First-principles data

potassium magnesium phosphide KMgP (P4/nmm) by r2SCANh => average volume per atom 25 Å^3/atom
gold tin fluoride AuSnF₈ (P1̄), without spin polarization by r²SCAN => average volume per atom 14 Å^3/atom
aluminum chromium oxide AlCrO₃ (R32) by r2SCAN+rVV10 => average volume per atom 9 Å^3/atom
cesium nickel vanadium fluoride Cs₂NiVF₆ (Fm3̄m) by r²SCAN => average volume per atom 15 Å^3/atom
platinum rhodium oxide PtRh₂O₄ (P2/m) by r²SCAN => average volume per atom 11 Å^3/atom
potassium titanium oxide KTiO₂ (R3̄m) by r²SCAN => average volume per atom 13 Å^3/atom
palladous sulfate (PdSO₄) (C2/c) by r²SCAN => average volume per atom 14 Å^3/atom
lead zinc tungstate (Pb₂ZnWO₆) (R3) by r2SCANh => average volume per atom 13 Å^3/atom
Ba₄O₁₂Po₃Ti (R3) by HSE => average volume per atom 16 Å^3/atom
lanthanum nickel aluminum iodide La₈Ni₄Al₄I₃ (P6̄m2) by r²SCAN => average volume per atom 31 Å^3/atom
yttrium magnesium hydride Y₅Mg₃H₈ (P4/mmm) by r²SCAN => average volume per atom 15 Å^3/atom
B₆Ba₂O₁₁ (Pc) by r²SCAN => average volume per atom 11 Å^3/atom